At the DD-PBE0 on HSE06 geometries level, the Si_In–O_i pair in c-In2O3 (charge +2, spin 1/2, on the In site with 6 O at a mean 2.19 Å, about C1 symmetry, nucleus: In with 6 O at 2.07 to 2.49 Å, 3.09 Å from the atom with the most spin) (remark: the sign means little, as η is near 1) shows a quadrupole coupling eQVzz/h of ¹¹⁵In of -91.2 MHz.

According to r2SCAN on HSE06 geometries, the Ga_Zn–V_In pair in InGaZnO4 [No. 10] (Ga and Zn ordered in rows, charge -1, spin 1/2, on the In site with 6 O at a mean 2.19 Å, about Cs symmetry, nucleus: In with 6 O at 2.15 to 2.21 Å, 3.83 Å from the atom with the most spin) has a quadrupole coupling eQVzz/h of ¹¹⁵In of 141 MHz and a net spin on the atom (in its Voronoi cell) of 0.000 electrons.